With HSE06, we obtain for Na3ClI2 in Imm2, No. 44 a calculated bandgap energy of 4.61 eV.

With PBEsol, we obtain for TcRb2F6 in P-3m1, No. 164 a ΔHf of -2.44 eV per atom.